Computed values

Mg₄SSeTe₂ [Pmm2, No. 25] was studied in HSE03, where its calculated band gap equals 2.5 eV.

A 2D sheet of Sb₂Te₃ [Pnma, No. 62] (2-layer-thick film) was studied in PBE+D3(BJ), where its calculated band gap equals 0.5 eV. In the lab, bulk Sb2Te3 (phase not stated) shows a band gap of 0.3 eV (thermal gap, slowly crystallized samples; zero gap also reported).

The (11-20) surface of In2GaAl2As5 [R3m] (4.1 Å film) was studied in PBE+D3(BJ), where its calculated band gap equals 1.8 eV.

Within r2SCAN, the (112̄0) facet of TiWCP [R3m, No. 160] (d_slab = 6.3 Å) is found to have a calculated band gap of 0.0 eV.

Al5InN6 [C2/m] was studied in PBE0@PBE, where its calculated band gap equals 5.4 eV.

The (11-20) surface of InScO3 [P3m1] (8.4 Å film) was studied in HSE06, where its calculated band gap equals 3.5 eV.

The (0 1 0) facet of ordered MgSe₀.₇₅Te₀.₂₅ [Cm, No. 8] (d_slab = 8.6 Å) was studied in HSE06+D3(BJ), where its calculated band gap equals 3.6 eV.

Within r2SCAN, Hf2ZrTiO8 [P2/m] is found to have a calculated band gap of 2.7 eV.